First-principles data

Formula	Space group	Theory	Result
rhombohedral La2BiSb	R-3m	r2SCAN+rVV10	V/N 35.6 Å^3/atom
tetragonal Cu4In	I4/m	r2SCAN	real dielectric function ε_1(633 nm) -11; optical dielectric constant (imaginary part, 633 nm) 1.9
cubic Cs2KCmI6	Fm-3m	HSE06	theoretical direct band gap 4.31 eV; theoretical SOC-corrected band gap 3.86 eV
orthorhombic ThCrB4	Pbam	r2SCAN	elastic stiffness constant C11 481 GPa; elastic stiffness constant C12 41.4 GPa; elastic stiffness constant C13 130 GPa; elastic stiffness constant C22 485 GPa; elastic stiffness constant C23 129 GPa; elastic stiffness constant C33 363 GPa